compound  space group  case  functional  calculated E_g^dir [eV]
In₂AlAs₃  Cc  +1% (010) biaxial strain  HSE06@PBE  0.901
Al4As3Sb  Cm  -  DFT-HSE06  1.888
Al₂AsPO₈  P222  -2.4% (100) biaxial strain  PBE0@PBE  6.405
BC₂N  Pmm2  -  GW (G₀W₀@PBE)  3.243